DFT results

When As substituting for Si in MnCoAlSi in F-43m (1 in 8) is calculated with GGA-PBEsol, the cell length a is 5.611 angstrom, the average nearest-neighbor distance at the 8-coordinate dopant site is 2.429 angstrom and the atomic volume change ΔΩ/Ω_0 is 0.643 %.
When As2BIn in P3m1 is calculated with GGA-PBEsol, the theoretical VBM–CBM gap is 0.00 eV.
When a neutral Tl-on-Cu antisite defect in Cu2Te2Tl in I4/mmm (25 atoms per supercell, pure elements as reference) is calculated with r²SCAN, the E_f is 1.06 eV.
When O1-cobalt(IV) oxide is calculated with vdW-DF-cx, the N(E) within ~0.2 eV of E_F is 0.966 states/eV per atom, the ⟨v_F⟩ is 1.600 10⁵ m/s, the spin polarisation in the vicinity of the Fermi level is -29.96 % and the largest on-site spin moment is 0.397 μB.
When a neutral As-on-Al antisite defect (next to 2 As and 2 P) in Al3AsP2 in C222 (supercell of 24 atoms) is calculated with r²SCAN (remark: doubtful), the net spin magnetisation per cell is 0.148 μB and the largest on-site spin moment is 0.019 μB.
When a sheet of PdPtSe2S2 in P-1 (2 layers) is calculated with vdW-DF-cx, the theoretical VBM–CBM gap is 0.98 eV.
We ran GGA-PBEsol on a neutral Sc-on-Y antisite defect in InN4Sc2Y in I-4m2 (supercell of 32 atoms) and found that its theoretical largest gap near E_F is 0.667 eV and its theoretical E_gap (HOMO-LUMO) is 0.667 eV.
We ran MACE-MPA-0 (machine-learned potential) on C incorporated on the N sublattice (site 3 of 8) in GeN8Si5 in Pm (1 of 16 replaced) and found that its ΔE_sub is 2.57 eV.
When GePd2Si in P21 is calculated with GGA-PBE, the V/N is 15.7 Å³ per atom.
We ran r²SCAN on Al3B5N8 in Cm and found that its cell length a is 18.21 angstrom, its cell parameter along the b axis is 2.768 angstrom and its c lattice constant is 4.817 angstrom.
We ran LDA on La2ScInO6 in P21/c (remark: doubtful: it includes the strain energy of another functional's geometry) and found that its ΔE_mix vs. Pnma LaInO3 and Pnma LaScO3 is -1.235 meV per atom.
We ran GGA-PBEsol on the (100) surface of Si3C2Ge in I-4m2 (8.1 Å film) and found that its specific surface energy is 1.32 J m⁻².
When Mg2STe in P3m1 is calculated with PBE+D3, the theoretical largest gap near E_F is 1.659 eV and the theoretical E_gap (HOMO-LUMO) is 1.659 eV.
When a neutral Mg-site vacancy (site 4 of 4) in Mg7SeTe6 in R-3m (supercell of 42 atoms) is calculated with r²SCAN, the theoretical largest gap near E_F is 0.895 eV and the theoretical E_gap (HOMO-LUMO) is 0.000 eV.
When HfSiC2 in P3m1 is calculated with HSE06, the theoretical VBM–CBM gap is 1.92 eV.
We ran GGA-PBEsol on a (10-10) surface slab of zinc telluride (ca. 11 Å thick) and found that its cell length a is 4.269 angstrom, its cell parameter along the b axis is 7.029 angstrom, its mean distance to the closest neighbouring atom is 2.580 angstrom and its out-of-plane distance between the outermost atoms is 9.148 angstrom.
We ran PBE+D3(BJ) on Pt2SSeTe2 in P3m1 and found that its cell length a is 3.887 angstrom, its c lattice constant is 9.721 angstrom, its density is 9.877 g/cm^3, its mean distance to the closest neighbouring atom is 2.576 angstrom and its average layer spacing d_avg is 9.721 angstrom.
We ran LAK on MgCr2Se4 in Fd-3m and found that its theoretical VBM–CBM gap is 1.23 eV.
When hexagonal molybdenum monophosphide(11-20) surface (t_film = 9.7 Å) is calculated with GGA-PBE, the N(E) within ~0.2 eV of E_F is 0.909 states/eV per atom.
When B incorporated on the C sublattice in C2HfZr in R-3m (1 of 14 replaced) is calculated with GGA-PBEsol, the cell length a is 3.288 angstrom, the c lattice constant is 16.09 angstrom, the average nearest-neighbor distance at the 6-coordinate dopant site is 2.369 angstrom and the atomic volume change ΔΩ/Ω_0 is 0.720 %.
We ran LDA on CaHfNP(11-20) surface in R3m (t_film = 5.3 Å) and found that its electron affinity is 2.82 eV.
We ran GGA-PBE on Al2GaO6Y in R32 and found that its V/N is 10.6 Å³ per atom.
When alpha-quartz silicon(IV) oxide(10-10) surface (t_film = 7.1 Å) is calculated with GGA-PBEsol (remark: doubtful: the cell's symmetry or starting geometry may have kept it from a lower structure), the specific surface energy is 2.57 J m⁻². In the lab, the (10-10) surface of SiO2 (P3221) shows a surface energy of 1.03 J/m² (quartz, (10-10) face).
We ran HSE03 on stannous sulfide(010) surface in Pnma (t_film = 8.0 Å) and found that its ionization potential is 5.41 eV. When SnS (Pnma) is measured, the ionisation energy is 4.71 eV (single crystal, 300 K, XPS).